DFT results

With PBEsol, we obtain for CdB2SiO6 (space group R-3) a harmonic mean of the directional hole effective masses of 1.668 m_e, a Voigt–Reuss–Hill shear modulus of 81.54 GPa, a Young's modulus (Voigt–Reuss–Hill average) of 211.2 GPa, a second-order elastic constant C11 of 409.2 GPa and a second-order elastic constant C12 of 131.1 GPa.